DFT results

Task: estimate the r2SCAN+U result for ZnCo(SeO3)2 in No. 14.
Answer: energy above competing phases 23 meV/atom

Task: estimate the r2SCAN+rVV10 result for PbSnMo2S6 in P1.
Answer: energy above competing phases 28 meV/atom

Task: estimate the DFT (r2SCAN) result for orthorhombic SrCuO2.
Answer: energy above competing phases -10 meV/atom and cohesive energy 4.78 eV/atom

Q: What does DFT (r2SCAN) give for Li4CuCl5 in P2/m?
A: The energy above competing phases is 24 meV/atom.

Task: estimate the r2SCAN+U result for Ba4MnO5 in No. 2.
Answer: energy above competing phases 46 meV/atom

Q: What does DFT (r2SCAN) give for VFeCoBe in R-3m?
A: The energy above competing phases is 37 meV/atom and the states at Fermi level is 0.02 per eV per atom.

Q: What does r2SCAN+rVV10 give for TlCuPt2O4 in No. 12?
A: The energy above competing phases is 33 meV/atom.

Task: estimate the DFT (PBE) result for Lu2NiOs3 in No. 166.
Answer: energy above competing phases 3 meV/atom